Calculations on GeHo2MgO6 (P2_1/c, monoclinic) with hybrid DFT (HSE06) yield a mean atomic volume of 10.8 Å3/atom.
Calculations on K3YIr6O19 (R3) with DFT (r2SCAN) yield a mean atomic volume of 13.9 Å3/atom.
Calculations on Ge$_2$Os$_5$Ti$_3$ (P4/mbm) with DFT (r2SCAN) yield a mean atomic volume of 15.2 Å3/atom.
With r²SCAN+rVV10, we obtain for Co$_4$CuPd$_2$Te$_{12}$ (C2) a mean atomic volume of 22.6 Å3/atom.
With r²SCAN+rVV10, we obtain for Ba4HfTi3O12 (I4mm) a mean atomic volume of 13.2 Å3/atom.
With DFT (r2SCAN), we obtain for LiNaSi$_{16}$Y$_{14}$ (Pmm2) a mean atomic volume of 21.7 Å3/atom.
With hybrid DFT (HSE06), we obtain for AgBeGeNaO$_4$ (Pc) a mean atomic volume of 11.8 Å3/atom.
With DFT (r2SCAN), we obtain for Hf$_2$OsSi$_2$ (C2/m) a mean atomic volume of 16.6 Å3/atom.